Task: estimate the r²SCAN-D4//PBE0-D3(BJ) result for the gas-phase reaction Hf(NCO)(OMe)3 → Hf(OMe)3 + NCO (remark: not checked against measurements).
Answer: bond dissociation enthalpy at 298 K 512.1 kJ/mol